Computed values

PBEsol ΔSCF on r2SCAN+rVV10 geometries run on pristine Mo(110), surface Mo atom (bonded to 10 Mo, and to N of the adsorbate; 0.1 Å above the adsorbate-free surface's top heavy atom) beside intact adsorbed SiH3(NEt2), adsorbed at a surface density of 0.89 × 10¹⁴ per cm² (remark: its lab check passed, but had no case like this; at best metastable, as a reacted form is lower) finished: Mo 3d5/2 core-level binding energy relative to E_F (calibrated against one experimental peak) = 227.82 eV, Mo 3d5/2 core-level shift with respect to the substrate line = -0.07 eV